Simulation summary

Crystal; Symmetry; Case; Functional; Remark; Calculated band gap [eV]
Cl1 I5 Na1 Nb1; P1; -; evGW0@r²SCAN; -; 1.76
GaAl4As4Sb; I-4m2; -; DFT-HSE06; -; 1.62
C5 Fe1 O5; C2/c; (001) plane strained biaxially by -1%; GW (G0W0 from r²SCAN); -; 6.34
RhRu5; Cmmm; -; HSEsol; -; 0.00
C1 Ge1; P3m1; -; DFT-HSE06; -; 2.74
Pb5SnS6; C2/m; -; LC-ωPBE; -; 4.53
La3Cu3Sb4; I-43d; -1.5% biaxial strain in the (110) plane; DFT-HSE06; -; 0.50
Cu1 F6 Rh1; Cm; -; DFT-HSE06; doubtful; 0.22
Hg2 In1 Y2; P4/mbm; -; DFT-HSE06; -; 0.00
La1 S2 Tl1; R-3m; -; DSH; -; 2.92
Ag1 O6 Sr2 W1; C2/m; ε_[001] = +3.6%, uniaxial; TM; -; 0.00
Nb1 S3 Se5 Sn3; P3m1; -; r²SCAN+rVV10; -; 0.00
Nb1 Se3 Te3 Zr2; P3m1; -; DFT-HSE06; -; 0.00
C2 Nb3; Cmcm; -; DFT-r2SCAN; -; 0.00
C1 N1 Rb1; R3m; -; DFT-PBEsol; -; 4.69
Ag2 Rb2 Se4 Zr1; C222; -; DFT-r2SCAN; -; 2.09